Simulation summary

* HfSrSb<sub>2</sub>O<sub>8</sub> [P-3m1, No. 164]: GGA-PBEsol energy of formation -2.09 eV per atom
* Hf<sub>6</sub>Si<sub>2</sub>BC [C2/m, No. 12]: r²SCAN density of states within about 0.2 eV of the Fermi level 0.475 states/eV per atom
* Pt<sub>3</sub>Co<sub>4</sub>Ni<sub>3</sub> [P3m1, No. 156]: DFT-LDA net moment 0.97 μB per atom
* AlLuZnSe<sub>4</sub> [I-4, No. 82]: HSE theoretical band gap 3.46 eV
* Pd<sub>2</sub>HfLi [Fm-3m, No. 225]: BLYP density of states within about 0.2 eV of the Fermi level 0.620 states/eV per atom, mean Fermi velocity 5.609 10⁵ m/s, shear modulus (Hill average) 17.85 GPa, Young's modulus (Hill average) 50.83 GPa, elastic constant C11 133.1 GPa, elastic constant C12 99.81 GPa
* Co<sub>3</sub>Ti<sub>5</sub> [P4/mmm, No. 123], pressure: 9 GPa: r²SCAN change in volume -5.516 %
* Rb2Li2ZrSe4 [C222]: HSE theoretical smallest direct gap 3.354 eV, hole mass (harmonic mean over directions) 0.957 m_e
* Fe3Sn2 [R-3m]: GGA-PBEsol volume 15.5 Å³ per atom
* Cd<sub>5</sub>Mg<sub>2</sub>Te<sub>7</sub> [R3m, No. 160]: HSE12s theoretical band gap 1.90 eV
* Ir3AgCu4 [Pmm2]: GGA-PBEsol density of states within about 0.2 eV of the Fermi level 0.898 states/eV per atom
* RuBaPF [P4/nmm, No. 129]: PET-MAD-S 1.6 (machine-learned potential) lowest optical phonon at the zone centre (negative if imaginary) 65.42 cm⁻¹
* Ti<sub>2</sub>RuO<sub>6</sub> [P312, No. 149], +0.75% isotropic strain within the (0001) plane: mBEEF net moment 0.22 μB per atom
* V<sub>5</sub>Se<sub>2</sub>S<sub>2</sub> [C2/m, No. 12], +3.6% isotropic strain within the (001) plane: optB86b-vdW density of states within about 0.2 eV of the Fermi level 0.755 states/eV per atom
* BaSrZn2 [R3m]: r²SCAN volume 37.1 Å³ per atom
* Y3Co3Sn [Cmcm]: GGA-PBEsol density of states within about 0.4 eV of the Fermi level 0.962 states/eV per atom, spin polarisation near the Fermi level -10.26 %, largest spin moment on one atom 0.619 μB
* Al<sub>7</sub>P<sub>2</sub>As<sub>2</sub>Sb<sub>3</sub> [R3m, No. 160]: MACE-MPA-0 (machine-learned potential) (remark: without LO-TO splitting) top optical phonon 403 cm⁻¹